Crystal & Space group & Functional & Result \\
\hline
Al4AsS3 & No. 139 & r2SCAN meta-GGA & lattice constant a 5.177 Å; cell length c 10.34 Å; calculated density 3.345 g/cc; ⟨dNN⟩ 2.584 Å; shortest S–neighbor distance in the first coordination shell 2.584 Å; distance from S to its farthest first-shell neighbor 2.588 Å \\
Mg6Ir2Rh & No. 164 & r2SCAN meta-GGA & lattice constant a 4.489 Å; cell length c 8.420 Å; calculated density 7.154 g/cc; ⟨dNN⟩ 2.627 Å \\